Computed values

Formula & Space group & Theory & Degree of spin polarization of the current [%] \\
\hline
Cs2KCu2Cl6 & C2/m & r2SCAN+U+rVV10 & -100 \\
SnCrO4 & No. 119 & r2SCAN+U & 100 \\